DFT results

Q: What does HSE06 on r2SCAN geometries give for an O atom (bonded to 3 In and 1 Zn; 2.84 Å from the defect) at interstitial H (charge -1; as H on metal; nearest metals In at 1.8 Å, In at 2.8 Å, Ga at 3.0 Å, Zn at 3.2 Å and In at 3.3 Å) in low-density a-InGaZnO4 model with ρ = 5.24 g·cm⁻³ (remark: such values missed their lab check; a learned potential made the glass; usually not the lowest form at this charge; includes a lasting rearrangement of the glass; the sign means little, as η is near 1)?
A: The electric quadrupole coupling constant C_Q of the O-17 nucleus is 1.64 MHz.

Q: What does HSE06 on r2SCAN geometries give for an O atom (bonded to 2 Ga and 1 Zn; 3.26 Å from the defect) at interstitial H (charge -1; as a hydroxyl; nearest metals Zn at 2.4 Å, Zn at 2.5 Å, Zn at 2.6 Å, Zn at 2.8 Å and Ga at 2.8 Å) in amorphous Ga-Zn oxide (Ga:Zn = 2:1) (remark: such values missed their lab check; a learned potential made the glass; metals trap two of the electrons, and in HSE06 such forms are almost never as stable as charge +1; includes a lasting rearrangement of the glass)?
A: The electric quadrupole coupling constant C_Q of the O-17 nucleus is 5.98 MHz.